RuIr2Co2 (space group P-3m1), spins parallel / vdW-DF2 / magnetic moment: 0.68 Bohr magnetons per atom
KF5 (space group I4_1/amd) / r2SCAN+D3(BJ) / computed smallest valence-to-conduction band gap at the same k-point: 1.376 eV
MgHgZn4Te6 (space group P3m1) / GLLB-SC / orientationally averaged effective hole mass (harmonic average): 0.265 m₀
CuIn2Bi (space group R3m), +1.2% biaxial strain parallel to (0001) / hybrid DFT (HSE06) / mean density of states in a window of roughly ±0.2 eV centred on EF: 0.348 states/eV per atom / Fermi-surface average of vF: 10.81 10⁵ m/s
C5H5ClIN (space group P2_1/m) / r2SCAN+D4 / orientationally averaged effective hole mass (harmonic average): 3.409 m₀
tungsten digermanide (space group Fddd), in the TiGe2 lattice / DFT-PBEsol / mean density of states in a window of roughly ±0.2 eV centred on EF: 0.416 states/eV per atom
CuIF6 (space group P3m1) / DFT (r2SCAN) / mean atomic volume: 18.0 A^3/atom
carbon diselenide (space group P4_2/mnm), P = 4.5 GPa / HSE06+D3 / electron band mass: 0.55 m₀
CdHg2ZnTe4 (space group R3m) / vdW-DF2 / E_form: -0.21 eV per atom
Mn4FeRu3Ni4Ga4 (space group P-43m), -0.75% axial strain in the [111] direction / r2SCAN+rVV10 / mean density of states in a window of roughly ±0.4 eV centred on EF: 0.511 states/eV per atom / degree of spin polarisation around EF: 63.42 % / maximum spin magnetic moment on a single atom: 3.415 μ_B
PtPd5 (space group P-62m) / MACE-MPA-0 (machine-learned potential) / Hill-averaged shear modulus GH: 47.32 GPa / Young's modulus E in the Hill approximation: 129.1 GPa / C11: 224.8 GPa / C12: 142.1 GPa / C13: 103.6 GPa / C33: 272.5 GPa
MgScZr (space group I4mm) / MACE-MPA-0 (machine-learned potential) / E_form: -0.05 eV per atom
Fe2TeSeS2 (space group Pm) / PET-OMat-S (machine-learned potential) (remark: without LO-TO splitting) / highest optical phonon frequency at Γ: 402 cm-1
CoAuInSb (space group P2/m) / SevenNet-0 (machine-learned potential) / mean atomic volume: 20.2 A^3/atom
ScNiCuAl (space group P-3m1) / hybrid DFT (HSE06) / mean atomic volume: 15.0 A^3/atom
ordered Mo0.5W2.5Ta (space group Pm) / EAM (force field) / incompressibility: 270 GPa
Sc3VN4 (space group P2/c) / hybrid DFT (HSE06) / magnetic moment: 0.00 Bohr magnetons per atom
MnPtNi2N (space group P4/mmm), spin-parallel state / WC / mean density of states in a window of roughly ±0.4 eV centred on EF: 0.991 states/eV per atom / degree of spin polarisation around EF: -5.19 % / maximum spin magnetic moment on a single atom: 3.076 μ_B
BaIrO2 (space group Cmcm), +2% biaxial strain in (010), no Poisson relaxation / HSE12s / computed bandgap energy: 0.00 eV
Pb2Sn6Se7S (space group Cm), -1% biaxial strain parallel to (010) / rev-vdW-DF2 / orientationally averaged effective hole mass (harmonic average): 0.120 m₀ / energy relative to the unstrained structure: 1.006 meV atom⁻¹ / mean in-plane normal stress in the tension-positive convention: -0.571 GPa
Ca2MgAu2 (space group Immm) / DFT-PBEsol / computed bandgap energy: 0.00 eV
vanadium (space group Im-3m), +1% biaxial strain parallel to (111) / DFT (r2SCAN) / unit cell dimension a: 2.984 Å / D_calc: 6.372 g cm⁻³ / average nearest-neighbour interatomic distance: 2.533 Å / min. V–1NN distance: 2.533 Å / first-shell V bond distance (max.): 2.601 Å / (111) out-of-plane strain: -1.974 %; vs experiment: unstrained V (bcc, Im-3m): a = 3.028 Å (calcium-reduced metal); unstrained V (cubic, Im-3m): density = 6110 kg/m³, or 6.11 g/cm³ (298 K)
NbPt3 (space group I4/mmm), -1.2% biaxial strain parallel to (001) / PBEsol+DMFT / largest paramagnetic-state d-shell local moment at long times: 0.102 μ_B / instantaneous d-shell moment (maximum over sites): 1.707 μ_B / mass enhancement m*/m: 1.061
CsS3Cl (space group R3m) / DFT-PBEsol / mean atomic volume: 39.0 A^3/atom
LiZnCl3 (space group Cmc2_1) / HSE06+D3(BJ) / computed bandgap energy: 5.91 eV
Au2AgCu2Zn2 (space group C2/m) / rev-vdW-DF2 / mean density of states in a window of roughly ±0.2 eV centred on EF: 0.280 states/eV per atom
Ce2Pt4ZnPb3 (space group P-4m2) / hybrid DFT (HSE06) (remark: doubtful: it includes the strain energy of another functional's geometry) / E_form: -0.82 eV per atom
Zr3S5Te (space group P3m1) / DFT (LDA) (remark: doubtful: it includes the strain energy of another functional's geometry) / E_form: -1.55 eV per atom
krypton (space group Fm-3m), P = 4 GPa / MS1 (remark: doubtful) / orientationally averaged effective hole mass (harmonic average): 1.270 m₀
ZnMn2TiO6 (space group R3), +1.5% biaxial strain in (0001), no Poisson relaxation / r2SCAN+rVV10 / maximum spin magnetic moment on a single atom: 4.181 μ_B / energy relative to the unstrained structure: 6.703 meV atom⁻¹ / mean in-plane normal stress in the tension-positive convention: 6.905 GPa
Mn3Co5Pd2 (space group P3m1) / PET-OMat-S (machine-learned potential) / mean atomic volume: 11.7 A^3/atom
NiPdSi2 (space group P4mm) / DFT (r2SCAN) / E_form: -0.38 eV per atom